Compound  Space group  System  Functional  Remark  Substitution energy [eV]
Sr2MgPoO6  C2/m  Te substituting for Po, 1 in 4  PET-MAD-S 1.6 (machine-learned potential)  -  -2.22
tetragonal In₂CuMnS₄  I4̄2m  Re(Mn) defect, 1 in 4  DFT (PBEsol)  -  2.79
rhombohedral LaCuO₃  R3̄c  Hf(Cu) defect, 1 in 8  PET-OMat-S (machine-learned potential)  -  -8.32
monoclinic lithium orthoniobate  P2/c  Pb(Li) defect (site 2 of 3), 1 in 12  r2SCAN meta-GGA  -  6.11
trigonal MoReS₂Te₂  P3m1  Nb(Re) defect (site 1 of 2), 1 in 6  r2SCAN+D3(BJ)  -  -3.63
K2Sc2Bi2Se  I4/mmm  Cl substituting for Se, 1 in 5  PET-OMat-S (machine-learned potential)  -  -0.09
tetragonal TaIr₄Al₅  P4/mmm  Ga(Al) defect (site 2 of 3), 1 in 20  HSE06 hybrid DFT  -  0.65
trigonal Ga₂Al₂As₃Sb  P3m1  Be(Al) defect (site 2 of 2), 1 in 8  r2SCAN meta-GGA  -  0.93
monoclinic TaNb₂C₃  C2/m  P(C) defect (site 1 of 2), 1 in 18  MACE-MPA-0 (machine-learned potential)  -  0.80
WAl5  C2/c  Hf substituting for W, 1 in 6  SG4  doubtful: it includes the strain energy of another functional's geometry  -0.35
monoclinic La₄RuSn  C2/c  Ca(La) defect (next to 8 La, 2 Ru and 2 Sn), 1 in 16  r2SCAN meta-GGA  doubtful: the cells may differ in a second way, such as a distortion that only some of them made, so their differences needn't come from the stated change  0.12
trigonal V₄CP₂N  P3̄m1  O(N) defect, 1 in 4  HSE06 hybrid DFT  -  -0.91